Relaxed structures from a DFT study of Mo on Si's site at the Si core of the basal 90° Shockley partial in SiC (P63mc)

They can include metastable forms and reference structures, such as a clean host or a free molecule. Learned potentials proposed many of the starting structures, and made any amorphous part.

The defect in the dipole's cell (C448MoSi447), relaxed in r2SCAN:
896
Lattice="19.5304 -20.1947 -1.4829 17.7455 20.1947 1.5496 0 0 12.3107" pbc="T T T"
C 7.011 -2.977 -0.085
Si 5.332 -2.252 -0.103
C 19.095 -17.97 -0.025
Si 20.895 -17.346 -0.03
C 20.979 -15.452 -0.007
C 15.68 -15.426 -0.003
Si 17.455 -14.802 -0.001
Si 22.772 -14.828 -0.003
C 17.496 -12.908 0.017
C 22.812 -12.923 0.022
Si 15.734 -12.275 0.019
Si 21.04 -12.286 0.021
Si 26.387 -12.32 0.043
C 10.429 -10.413 0.026
C 15.736 -10.395 0.035
C 21.053 -10.39 0.038
C 26.399 -10.404 0.049
Si 13.963 -9.777 0.035
Si 19.274 -9.757 0.04
Si 24.62 -9.752 0.046
C 8.649 -7.948 0.005
C 29.98 -7.845 0.045
Si 10.422 -7.354 0.037
C 31.817 -5.324 0.029
Si 6.935 -4.85 -0.033
Si 28.183 -4.597 0.036
C 33.728 -2.81 0.003
C 28.167 -2.624 0.008
Si 31.956 -2.156 -0.005
C 13.944 -7.898 0.051
C 19.255 -7.86 0.056
C 24.618 -7.834 0.058
Si 15.699 -7.256 0.058
Si 21.027 -7.226 0.059
Si 26.402 -7.187 0.063
C 10.414 -5.506 0.06
C 15.649 -5.372 0.08
C 20.977 -5.333 0.077
C 26.387 -5.265 0.074
Si 12.141 -4.817 0.081
Si 17.397 -4.724 0.081
Si 22.749 -4.686 0.083
C 12.086 -2.932 0.127
C 17.282 -2.831 0.101
C 22.64 -2.789 0.11
Si 15.485 -2.216 0.115
Si 20.8 -2.177 0.1
Si 26.217 -2.096 0.101
C 15.255 -0.332 0.141
C 20.552 -0.296 0.102
Si 18.756 0.328 0.105
Si 23.961 0.378 0.12
Si 10.322 -2.407 0.153
C 25.698 -0.295 0.156
Si 13.428 0.279 0.19
C 9.897 -0.574 0.449
C 8.309 -0.558 1.099
C 4.436 -2.873 1.448
Si 7.891 -2.39 1.44
C 2.927 -0.317 1.417
C 29.469 -0.202 1.41
Si 4.756 0.293 1.367
C 4.934 2.183 1.431
Si 6.775 2.766 1.437
Si 18.236 -17.333 1.516
C 23.653 -15.473 1.532
C 18.323 -15.441 1.534
Si 14.827 -14.777 1.54
Si 20.106 -14.812 1.535
Si 7.768 -7.347 1.538
C 7.781 -5.492 1.52
C 30.996 -2.766 1.539
Si 2.711 -2.212 1.454
Si 34.664 -2.186 1.536
Si 29.193 -2.095 1.527
C 34.864 -0.292 1.508
Si 36.673 0.334 1.512
Si 31.341 0.393 1.483
C 31.559 2.274 1.527
Si 33.342 2.88 1.531
Si 28.149 3.008 1.546
C 6.817 4.674 1.493
C 12.209 9.77 1.549
Si 10.432 10.425 1.539
Si 15.776 10.407 1.55
C 15.801 12.31 1.532
C 21.1 12.288 1.534
Si 17.584 12.934 1.529
Si 22.872 12.891 1.535
Si 12.245 12.966 1.528
C 17.644 14.827 1.509
C 22.909 14.767 1.511
Si 14.099 15.484 1.507
Si 19.435 15.454 1.503
C 19.552 17.352 1.473
Si 17.807 17.997 1.477
C 14.855 -12.894 1.556
C 20.149 -12.913 1.556
C 25.486 -12.949 1.575
Si 13.09 -12.269 1.558
Si 18.381 -12.281 1.558
Si 23.711 -12.297 1.566
C 13.088 -10.403 1.571
C 18.389 -10.392 1.575
C 23.726 -10.392 1.58
Si 11.313 -9.804 1.568
Si 16.615 -9.762 1.576
Si 21.944 -9.753 1.58
Si 27.292 -9.758 1.591
C 11.304 -7.942 1.577
C 16.592 -7.872 1.594
C 21.934 -7.846 1.595
C 27.301 -7.834 1.596
Si 13.056 -7.296 1.592
Si 18.356 -7.239 1.598
Si 23.715 -7.207 1.6
Si 29.09 -7.2 1.58
C 13.022 -5.422 1.616
C 18.301 -5.35 1.616
C 23.681 -5.302 1.617
C 29.11 -5.283 1.563
Si 9.544 -4.916 1.6
Si 14.756 -4.75 1.623
Si 20.061 -4.707 1.619
Si 30.929 -4.674 1.565
Si 25.468 -4.648 1.631
C 19.942 -2.814 1.637
Si 18.131 -2.196 1.641
Si 21.383 0.352 1.643
C 10.508 2.084 1.645
C 15.934 2.204 1.64
C 21.226 2.244 1.621
C 26.415 2.449 1.623
Si 12.302 2.768 1.642
Si 17.695 2.841 1.627
Si 22.952 2.921 1.614
C 12.235 4.67 1.599
C 17.611 4.73 1.602
C 22.907 4.793 1.593
C 28.182 4.868 1.557
Si 8.624 5.283 1.559
Si 14.019 5.33 1.597
Si 19.375 5.372 1.597
Si 24.661 5.437 1.599
Si 29.943 5.452 1.553
C 8.634 7.214 1.553
C 13.992 7.237 1.575
C 19.337 7.265 1.578
C 24.641 7.308 1.58
C 29.954 7.323 1.567
Si 12.204 7.859 1.567
Si 17.557 7.883 1.574
Si 22.867 7.902 1.576
Si 28.179 7.923 1.569
C 17.55 9.774 1.555
C 22.856 9.773 1.561
Si 21.088 10.402 1.554
Si 26.398 10.383 1.566
C 9.558 -3.086 1.664
C 14.654 -2.857 1.652
C 25.406 -2.719 1.689
Si 12.87 -2.259 1.675
Si 23.506 -2.127 1.657
C 17.919 -0.311 1.654
C 23.154 -0.259 1.654
Si 16.105 0.311 1.671
C 12.578 -0.377 1.757
Si 10.705 0.185 1.888
Mo 26.352 0.403 1.974
Si 7.49 0.207 2.747
C 5.617 -0.359 2.877
Si 20.896 -17.345 3.048
Si 6.935 -4.85 3.044
C 7.011 -2.977 2.992
Si 5.332 -2.252 2.975
C 32.21 -0.266 3.01
Si 2.067 0.322 2.964
Si 34.018 0.348 3.04
Si 28.767 0.535 2.968
C 7.682 2.104 2.966
C 2.235 2.213 2.986
Si 4.051 2.825 2.978
Si 5.927 5.329 3.033
C 14.976 14.841 3.049
C 20.289 14.811 3.046
Si 22.07 15.425 3.041
Si 16.778 15.466 3.044
C 16.891 17.365 3.021
C 19.097 -17.969 3.052
C 20.98 -15.451 3.07
C 15.687 -15.423 3.075
Si 17.46 -14.8 3.076
Si 22.773 -14.828 3.075
C 17.499 -12.906 3.094
C 22.813 -12.923 3.099
Si 15.736 -12.272 3.096
Si 21.04 -12.286 3.098
Si 26.388 -12.321 3.121
C 10.429 -10.412 3.104
C 15.737 -10.393 3.112
C 21.053 -10.389 3.115
C 26.399 -10.404 3.127
Si 13.964 -9.776 3.113
Si 19.274 -9.757 3.117
Si 24.62 -9.753 3.123
C 8.649 -7.947 3.083
C 13.944 -7.897 3.129
C 19.255 -7.859 3.133
C 24.62 -7.836 3.135
C 29.978 -7.842 3.129
Si 10.422 -7.354 3.115
Si 15.699 -7.256 3.135
Si 21.028 -7.226 3.137
Si 26.406 -7.195 3.139
C 10.414 -5.505 3.138
C 31.817 -5.325 3.109
Si 28.236 -4.661 3.12
C 28.282 -2.765 3.099
C 33.733 -2.813 3.08
Si 31.963 -2.158 3.072
Si 24.068 0.52 3.096
C 34.195 2.238 3.063
C 28.985 2.385 3.086
Si 9.542 2.69 3.136
Si 30.75 2.942 3.076
C 9.526 4.623 3.115
C 14.933 4.71 3.142
C 20.271 4.748 3.141
C 25.544 4.839 3.148
C 30.804 4.815 3.089
Si 11.319 5.293 3.129
Si 16.707 5.356 3.137
Si 22.024 5.399 3.139
Si 27.298 5.468 3.101
C 11.31 7.215 3.107
C 16.67 7.254 3.116
C 21.992 7.281 3.119
C 27.295 7.33 3.107
Si 9.53 7.858 3.092
Si 14.884 7.871 3.111
Si 20.217 7.891 3.114
Si 25.519 7.918 3.115
C 9.538 9.779 3.08
C 14.883 9.771 3.092
C 20.206 9.774 3.096
C 25.511 9.779 3.107
Si 13.106 10.411 3.086
Si 18.437 10.407 3.09
Si 23.738 10.391 3.098
C 13.129 12.323 3.07
C 18.457 12.303 3.071
C 23.74 12.264 3.079
Si 14.92 12.943 3.067
Si 20.234 12.922 3.068
C 15.649 -5.372 3.157
C 20.979 -5.333 3.153
C 26.407 -5.277 3.154
Si 12.141 -4.817 3.159
Si 17.397 -4.724 3.159
Si 22.75 -4.685 3.158
C 12.085 -2.933 3.205
C 17.282 -2.832 3.178
C 22.637 -2.789 3.178
Si 10.321 -2.407 3.231
Si 15.484 -2.217 3.192
Si 20.804 -2.177 3.176
Si 26.438 -2.228 3.242
C 15.255 -0.332 3.22
C 20.577 -0.294 3.191
Si 18.769 0.329 3.192
C 13.243 2.17 3.193
C 18.599 2.221 3.17
C 23.799 2.367 3.168
Si 15.017 2.818 3.175
Si 20.348 2.862 3.162
Si 25.547 2.963 3.16
Si 13.427 0.279 3.268
C 9.896 -0.574 3.526
C 26.786 -0.451 3.595
C 8.308 -0.558 4.176
Si 4.755 0.293 4.445
C 4.435 -2.873 4.526
Si 7.89 -2.39 4.518
Si 2.711 -2.212 4.531
C 2.926 -0.317 4.494
C 29.621 -0.204 4.472
Si 31.409 0.385 4.549
C 4.934 2.183 4.508
Si 6.774 2.766 4.515
C 19.552 17.351 4.55
C 18 19.892 4.53
Si 18.241 -17.331 4.595
C 23.653 -15.472 4.61
C 18.326 -15.439 4.612
Si 14.836 -14.767 4.617
Si 20.108 -14.811 4.613
C 14.859 -12.887 4.633
C 20.15 -12.912 4.633
Si 13.091 -12.268 4.636
Si 18.383 -12.28 4.636
Si 23.711 -12.297 4.644
C 13.089 -10.402 4.648
Si 11.314 -9.803 4.646
Si 7.768 -7.347 4.615
C 7.781 -5.491 4.598
C 31.019 -2.774 4.633
Si 34.668 -2.186 4.614
Si 29.236 -2.086 4.61
C 34.87 -0.291 4.582
Si 36.676 0.334 4.588
C 31.583 2.276 4.602
Si 33.357 2.883 4.606
Si 28.165 3.03 4.636
C 6.817 4.674 4.57
C 28.174 4.875 4.636
Si 8.624 5.283 4.636
Si 29.946 5.456 4.632
C 8.635 7.214 4.63
C 29.953 7.324 4.645
Si 12.204 7.859 4.644
Si 28.178 7.925 4.646
C 12.209 9.771 4.627
C 17.55 9.774 4.633
C 22.855 9.774 4.639
Si 10.432 10.426 4.62
Si 15.776 10.407 4.627
Si 21.088 10.403 4.632
Si 26.397 10.385 4.644
C 15.8 12.31 4.609
C 21.099 12.289 4.611
Si 17.584 12.934 4.606
Si 22.872 12.891 4.612
Si 12.244 12.965 4.607
C 17.644 14.827 4.586
C 22.909 14.767 4.589
Si 14.101 15.482 4.586
Si 19.434 15.454 4.58
Si 17.808 17.997 4.554
C 25.486 -12.949 4.653
C 18.39 -10.391 4.652
C 23.725 -10.392 4.658
Si 16.615 -9.761 4.654
Si 21.943 -9.754 4.658
Si 27.293 -9.758 4.67
C 11.304 -7.942 4.655
C 16.592 -7.872 4.671
C 21.932 -7.85 4.673
C 27.302 -7.833 4.677
Si 13.056 -7.296 4.669
Si 18.356 -7.239 4.675
Si 23.712 -7.213 4.676
Si 29.091 -7.199 4.676
C 13.022 -5.422 4.694
C 18.302 -5.351 4.693
C 23.676 -5.313 4.689
C 29.116 -5.282 4.674
Si 9.544 -4.916 4.678
Si 14.755 -4.75 4.7
Si 20.061 -4.708 4.695
Si 25.46 -4.664 4.702
Si 30.937 -4.677 4.653
C 9.558 -3.086 4.742
C 14.654 -2.858 4.729
C 19.943 -2.815 4.71
C 25.392 -2.761 4.726
Si 18.132 -2.198 4.717
Si 23.538 -2.136 4.692
C 17.922 -0.314 4.729
C 23.335 -0.245 4.686
Si 16.107 0.311 4.748
Si 21.465 0.356 4.704
C 10.508 2.084 4.723
C 15.936 2.203 4.718
C 21.242 2.242 4.705
C 26.433 2.355 4.717
Si 12.302 2.767 4.719
Si 17.697 2.841 4.705
Si 22.963 2.918 4.713
C 12.235 4.67 4.677
C 17.611 4.73 4.68
C 22.911 4.793 4.69
Si 14.019 5.33 4.675
Si 19.375 5.372 4.676
Si 24.66 5.443 4.675
C 13.991 7.237 4.652
C 19.337 7.265 4.656
C 24.641 7.312 4.658
Si 17.557 7.883 4.652
Si 22.866 7.904 4.656
Si 12.869 -2.259 4.753
C 12.577 -0.377 4.834
Si 10.704 0.185 4.965
Si 26.777 0.553 5.137
Si 7.49 0.207 5.824
C 5.616 -0.359 5.955
Si 2.067 0.322 6.043
Si 28.903 0.578 6.012
C 7.682 2.104 6.044
C 19.098 -17.969 6.132
Si 20.896 -17.345 6.126
C 20.98 -15.451 6.148
Si 6.935 -4.85 6.122
C 7.011 -2.977 6.07
Si 5.332 -2.252 6.053
C 32.243 -0.266 6.093
Si 34.036 0.349 6.122
C 2.235 2.213 6.064
C 34.203 2.24 6.143
Si 4.051 2.825 6.056
Si 5.927 5.329 6.111
C 13.129 12.323 6.149
C 18.457 12.303 6.148
Si 14.921 12.943 6.145
Si 20.234 12.922 6.146
C 14.977 14.839 6.128
C 20.289 14.811 6.124
Si 22.07 15.425 6.119
Si 16.779 15.466 6.122
C 16.894 17.364 6.098
C 15.689 -15.421 6.153
Si 17.462 -14.799 6.155
Si 22.773 -14.828 6.153
C 17.499 -12.905 6.172
C 22.813 -12.923 6.177
Si 15.737 -12.272 6.175
Si 21.041 -12.286 6.176
Si 26.387 -12.32 6.2
C 10.429 -10.412 6.182
C 15.737 -10.393 6.191
C 21.053 -10.39 6.193
C 26.399 -10.404 6.205
Si 13.964 -9.776 6.191
Si 19.274 -9.757 6.195
Si 24.62 -9.752 6.201
C 8.649 -7.947 6.161
C 13.944 -7.898 6.206
C 19.255 -7.859 6.211
C 24.619 -7.835 6.213
C 29.981 -7.844 6.213
Si 10.422 -7.354 6.193
Si 15.699 -7.256 6.213
Si 21.028 -7.226 6.214
Si 26.405 -7.189 6.218
C 10.414 -5.505 6.215
C 15.649 -5.373 6.235
C 20.979 -5.332 6.229
C 26.393 -5.269 6.232
C 31.822 -5.327 6.193
Si 12.141 -4.817 6.237
Si 17.397 -4.725 6.236
Si 22.751 -4.683 6.228
Si 28.191 -4.595 6.197
C 22.65 -2.78 6.234
C 33.743 -2.815 6.162
C 28.185 -2.616 6.172
Si 20.814 -2.18 6.243
Si 31.979 -2.156 6.155
C 20.611 -0.295 6.245
C 18.603 2.219 6.245
C 23.861 2.273 6.245
C 29.036 2.428 6.157
Si 9.542 2.69 6.214
Si 20.351 2.858 6.241
Si 25.565 2.973 6.248
Si 30.783 2.964 6.15
C 9.525 4.623 6.193
C 14.933 4.71 6.219
C 20.271 4.745 6.219
C 25.544 4.834 6.213
C 30.819 4.832 6.166
Si 11.318 5.293 6.207
Si 16.706 5.355 6.214
Si 22.023 5.4 6.22
Si 27.297 5.473 6.181
C 11.31 7.215 6.185
C 16.669 7.254 6.193
C 21.99 7.282 6.199
C 27.293 7.333 6.185
Si 9.53 7.858 6.17
Si 14.884 7.871 6.188
Si 20.216 7.892 6.193
Si 25.518 7.92 6.193
C 9.539 9.779 6.16
C 14.883 9.771 6.169
C 20.205 9.775 6.174
C 25.511 9.78 6.185
Si 13.106 10.411 6.164
Si 18.437 10.408 6.168
Si 23.738 10.392 6.176
C 23.74 12.265 6.157
C 12.085 -2.933 6.282
C 17.281 -2.833 6.254
Si 10.321 -2.407 6.309
Si 15.484 -2.218 6.269
Si 26.238 -2.092 6.283
C 15.255 -0.333 6.295
Si 13.427 0.278 6.345
Si 18.785 0.328 6.255
Si 24.066 0.381 6.297
C 13.243 2.17 6.27
Si 15.016 2.818 6.252
C 25.837 -0.245 6.473
C 9.896 -0.574 6.604
C 8.308 -0.558 7.254
C 29.656 -0.2 7.541
Si 4.755 0.293 7.523
C 4.435 -2.873 7.604
Si 7.89 -2.39 7.595
Si 2.711 -2.212 7.61
C 2.925 -0.317 7.573
Si 31.431 0.387 7.628
C 4.933 2.183 7.587
Si 6.774 2.766 7.593
C 6.817 4.674 7.648
C 19.552 17.352 7.628
Si 17.808 17.997 7.632
C 17.999 19.893 7.609
Si 18.24 -17.332 7.674
C 23.653 -15.472 7.688
C 18.325 -15.44 7.69
Si 14.83 -14.775 7.694
Si 20.107 -14.811 7.691
C 14.856 -12.892 7.71
C 20.15 -12.912 7.712
C 25.486 -12.949 7.731
Si 13.09 -12.269 7.714
Si 18.382 -12.281 7.714
Si 23.711 -12.297 7.721
C 13.088 -10.403 7.727
C 18.389 -10.392 7.73
C 23.725 -10.392 7.736
Si 11.313 -9.804 7.724
Si 16.615 -9.762 7.733
Si 21.943 -9.754 7.736
Si 27.293 -9.756 7.747
C 11.304 -7.942 7.732
C 16.592 -7.872 7.749
Si 7.768 -7.347 7.693
Si 13.056 -7.296 7.747
Si 29.085 -7.183 7.746
C 7.781 -5.491 7.676
C 29.1 -5.248 7.737
Si 30.931 -4.668 7.726
C 31.006 -2.767 7.701
Si 34.671 -2.186 7.694
Si 29.219 -2.059 7.679
C 34.874 -0.291 7.668
Si 36.678 0.334 7.669
C 31.592 2.278 7.681
Si 33.362 2.885 7.686
Si 28.168 3.031 7.704
C 28.176 4.877 7.711
Si 8.624 5.283 7.714
Si 24.659 5.436 7.749
Si 29.947 5.457 7.708
C 8.635 7.213 7.708
C 13.991 7.237 7.73
C 19.336 7.264 7.733
C 24.64 7.306 7.733
C 29.953 7.325 7.722
Si 12.204 7.859 7.722
Si 17.556 7.883 7.729
Si 22.867 7.903 7.733
Si 28.178 7.925 7.725
C 12.209 9.77 7.705
C 17.55 9.774 7.71
C 22.856 9.774 7.717
Si 10.433 10.425 7.701
Si 15.776 10.407 7.705
Si 21.088 10.403 7.71
Si 26.398 10.385 7.722
C 15.801 12.309 7.687
C 21.1 12.289 7.689
Si 17.584 12.934 7.684
Si 22.872 12.892 7.69
Si 12.247 12.964 7.688
C 17.644 14.826 7.664
C 22.908 14.768 7.667
Si 14.105 15.481 7.666
Si 19.435 15.455 7.658
C 21.93 -7.85 7.751
C 27.301 -7.83 7.753
Si 18.356 -7.239 7.753
Si 23.709 -7.211 7.753
C 13.022 -5.422 7.772
C 18.301 -5.351 7.77
C 23.67 -5.311 7.767
Si 9.544 -4.916 7.756
Si 14.756 -4.75 7.778
Si 20.061 -4.709 7.77
Si 25.451 -4.655 7.779
C 9.558 -3.086 7.819
C 14.655 -2.858 7.807
C 19.946 -2.815 7.781
C 25.358 -2.758 7.811
Si 12.87 -2.26 7.83
Si 18.134 -2.198 7.79
Si 23.496 -2.152 7.794
C 17.927 -0.313 7.796
C 23.222 -0.272 7.821
Si 16.109 0.31 7.819
Si 21.422 0.345 7.802
C 10.508 2.084 7.8
C 15.935 2.203 7.794
C 21.244 2.236 7.781
C 26.431 2.387 7.788
Si 12.302 2.767 7.796
Si 17.696 2.84 7.78
Si 22.981 2.885 7.782
C 12.235 4.67 7.754
C 17.61 4.729 7.756
C 22.915 4.77 7.757
Si 14.018 5.33 7.752
Si 19.373 5.371 7.752
C 12.577 -0.378 7.911
Si 10.704 0.185 8.043
Si 26.627 0.539 8.037
Si 7.49 0.207 8.902
C 5.617 -0.359 9.033
Si 28.826 0.548 9.01
C 7.011 -2.977 9.148
Si 5.332 -2.252 9.13
Si 2.067 0.322 9.122
C 7.682 2.104 9.122
C 2.235 2.213 9.143
Si 4.051 2.825 9.134
C 19.095 -17.97 9.211
Si 20.895 -17.346 9.205
C 20.979 -15.451 9.227
C 15.684 -15.425 9.23
Si 17.458 -14.801 9.232
Si 22.772 -14.828 9.231
C 17.497 -12.907 9.249
C 8.649 -7.948 9.238
Si 6.935 -4.85 9.2
C 33.736 -2.814 9.238
C 28.172 -2.61 9.244
Si 31.968 -2.154 9.23
C 32.233 -0.265 9.182
Si 34.03 0.349 9.206
C 34.202 2.24 9.224
C 29.002 2.395 9.224
Si 30.762 2.945 9.223
C 30.809 4.818 9.241
Si 5.927 5.329 9.189
Si 9.53 7.858 9.248
C 9.537 9.779 9.238
C 14.883 9.771 9.247
Si 13.106 10.411 9.242
Si 18.437 10.407 9.246
C 13.13 12.322 9.228
C 18.458 12.303 9.226
C 23.74 12.265 9.234
Si 14.922 12.942 9.224
Si 20.234 12.922 9.224
C 14.979 14.839 9.207
C 20.289 14.811 9.202
Si 22.07 15.425 9.197
Si 16.78 15.466 9.201
C 16.896 17.364 9.178
C 22.812 -12.923 9.255
Si 15.735 -12.275 9.252
Si 21.04 -12.286 9.254
Si 26.387 -12.32 9.277
C 10.429 -10.413 9.26
C 15.737 -10.395 9.268
C 21.052 -10.391 9.271
C 26.399 -10.402 9.282
Si 13.964 -9.776 9.269
Si 19.273 -9.758 9.273
Si 24.619 -9.751 9.278
C 13.944 -7.898 9.284
C 19.253 -7.861 9.289
C 24.617 -7.834 9.29
C 29.977 -7.835 9.285
Si 10.422 -7.354 9.271
Si 15.7 -7.256 9.291
Si 21.025 -7.229 9.292
Si 26.403 -7.188 9.293
C 10.414 -5.506 9.293
C 15.649 -5.372 9.312
C 20.972 -5.337 9.307
C 26.39 -5.271 9.305
C 31.817 -5.323 9.267
Si 12.141 -4.817 9.314
Si 17.398 -4.724 9.313
Si 22.742 -4.692 9.311
Si 28.183 -4.587 9.271
C 17.285 -2.831 9.331
C 22.623 -2.798 9.327
Si 15.486 -2.217 9.346
Si 20.796 -2.182 9.326
C 20.562 -0.3 9.33
Si 18.763 0.327 9.335
C 13.243 2.17 9.347
C 18.598 2.219 9.321
C 23.857 2.266 9.325
Si 9.542 2.69 9.291
Si 15.016 2.818 9.329
Si 20.347 2.859 9.314
Si 25.561 2.973 9.323
C 9.526 4.623 9.271
C 14.932 4.71 9.296
C 20.269 4.745 9.294
C 25.54 4.835 9.289
Si 11.318 5.293 9.284
Si 16.706 5.355 9.291
Si 22.024 5.391 9.29
Si 27.296 5.47 9.258
C 11.31 7.215 9.263
C 16.669 7.254 9.27
C 21.992 7.276 9.272
C 27.292 7.331 9.263
Si 14.884 7.871 9.266
Si 20.216 7.89 9.269
Si 25.517 7.918 9.269
C 20.206 9.773 9.251
C 25.511 9.778 9.261
Si 23.738 10.393 9.253
C 12.085 -2.932 9.36
Si 10.321 -2.407 9.386
Si 26.222 -2.084 9.354
C 15.257 -0.332 9.37
Si 13.428 0.279 9.421
Si 24.031 0.374 9.384
C 25.825 -0.226 9.506
C 9.897 -0.574 9.682
C 8.309 -0.558 10.332
C 29.583 -0.196 10.601
Si 4.756 0.293 10.6
C 4.436 -2.873 10.682
Si 7.891 -2.39 10.673
Si 2.711 -2.212 10.687
C 2.927 -0.317 10.65
Si 31.382 0.387 10.699
C 4.934 2.183 10.664
Si 6.775 2.766 10.67
C 6.817 4.673 10.726
C 17.645 14.826 10.743
C 22.909 14.767 10.744
Si 14.101 15.482 10.742
Si 19.435 15.455 10.736
C 19.552 17.352 10.707
Si 17.808 17.997 10.711
C 17.998 19.893 10.691
Si 18.233 -17.334 10.752
C 23.653 -15.473 10.765
C 18.321 -15.442 10.768
Si 14.825 -14.778 10.771
Si 20.105 -14.812 10.769
C 14.854 -12.894 10.788
C 20.149 -12.913 10.789
C 25.486 -12.949 10.808
Si 13.09 -12.27 10.791
Si 18.381 -12.282 10.792
Si 23.711 -12.297 10.799
C 13.088 -10.404 10.803
C 18.389 -10.392 10.808
C 23.725 -10.391 10.814
Si 11.313 -9.804 10.801
Si 16.614 -9.763 10.81
Si 21.942 -9.755 10.813
Si 27.292 -9.755 10.825
C 11.304 -7.942 10.81
C 16.591 -7.873 10.827
C 21.929 -7.851 10.828
C 27.299 -7.827 10.831
Si 7.768 -7.347 10.771
Si 13.056 -7.296 10.825
Si 18.356 -7.239 10.831
Si 23.708 -7.213 10.832
Si 29.083 -7.183 10.821
C 7.781 -5.492 10.753
C 13.022 -5.422 10.849
C 18.301 -5.351 10.849
C 23.666 -5.315 10.847
C 29.097 -5.249 10.81
Si 9.544 -4.916 10.833
Si 25.447 -4.662 10.848
Si 30.926 -4.667 10.801
C 30.995 -2.764 10.775
Si 34.665 -2.186 10.772
Si 29.201 -2.062 10.753
C 34.862 -0.291 10.753
Si 36.672 0.334 10.751
C 31.575 2.274 10.756
Si 33.35 2.881 10.762
Si 28.153 3.017 10.78
C 12.235 4.67 10.832
C 17.61 4.73 10.833
C 22.912 4.773 10.831
C 28.172 4.866 10.787
Si 8.624 5.283 10.792
Si 14.019 5.33 10.83
Si 19.373 5.372 10.829
Si 24.656 5.44 10.825
Si 29.942 5.45 10.785
C 8.634 7.213 10.786
C 13.991 7.238 10.808
C 19.336 7.264 10.81
C 24.639 7.309 10.81
C 29.951 7.32 10.799
Si 12.203 7.859 10.8
Si 17.556 7.883 10.806
Si 22.866 7.904 10.808
Si 28.177 7.923 10.803
C 12.207 9.772 10.783
C 17.55 9.774 10.788
C 22.856 9.775 10.793
Si 10.431 10.429 10.775
Si 15.776 10.407 10.783
Si 21.088 10.403 10.787
Si 26.397 10.383 10.8
C 15.802 12.309 10.765
C 21.1 12.289 10.767
Si 17.585 12.934 10.762
Si 22.872 12.891 10.768
Si 12.245 12.968 10.764
Si 14.756 -4.75 10.856
Si 20.061 -4.709 10.851
C 9.558 -3.086 10.897
C 14.656 -2.857 10.884
C 19.942 -2.816 10.868
C 25.346 -2.775 10.876
Si 12.87 -2.259 10.908
Si 18.13 -2.197 10.872
Si 23.486 -2.155 10.872
C 17.913 -0.313 10.879
C 23.168 -0.278 10.884
Si 16.103 0.311 10.9
Si 21.387 0.345 10.872
C 10.508 2.084 10.878
C 15.932 2.203 10.871
C 21.233 2.238 10.855
C 26.411 2.389 10.867
Si 12.302 2.767 10.874
Si 17.693 2.841 10.857
Si 22.97 2.889 10.855
C 12.579 -0.377 10.989
Si 10.705 0.185 11.12
Si 26.568 0.54 11.099
Si 7.49 0.207 11.98
C 5.617 -0.359 12.11
Si 28.759 0.542 12.102
Si 2.067 0.322 12.199
C 7.682 2.104 12.199
C 2.235 2.213 12.221
Si 4.051 2.825 12.212
C 32.181 -0.262 12.265
Si 34.004 0.35 12.287
C 34.189 2.238 12.301
C 28.993 2.383 12.3
Si 30.748 2.94 12.299
C 9.526 4.623 12.349
C 30.804 4.814 12.319
Si 5.927 5.329 12.266
Si 27.297 5.465 12.338
C 11.309 7.215 12.34
C 16.67 7.254 12.348
C 21.991 7.282 12.348
C 27.294 7.327 12.34
Si 9.529 7.858 12.325
Si 14.884 7.871 12.344
Si 20.216 7.892 12.346
Si 25.518 7.915 12.348
C 9.537 9.779 12.313
C 14.883 9.771 12.325
C 20.206 9.774 12.329
C 25.511 9.777 12.339
Si 13.106 10.411 12.319
Si 18.437 10.407 12.324
Si 23.738 10.391 12.33
C 13.13 12.323 12.303
C 18.458 12.303 12.304
C 23.74 12.264 12.312
Si 14.922 12.943 12.301
Si 20.234 12.922 12.302
C 14.977 14.84 12.284
C 20.289 14.811 12.279
Si 22.07 15.425 12.275
Si 16.779 15.467 12.278
C 16.892 17.365 12.255
C 13.243 2.17 12.426
C 18.593 2.22 12.399
C 23.835 2.275 12.398
Si 9.543 2.69 12.369
Si 15.016 2.818 12.407
Si 20.341 2.861 12.39
Si 25.545 2.984 12.401
C 14.933 4.71 12.374
C 20.268 4.748 12.37
C 25.535 4.845 12.364
Si 11.319 5.293 12.362
Si 16.707 5.355 12.369
Si 22.021 5.401 12.363
C 18 19.892 13.767
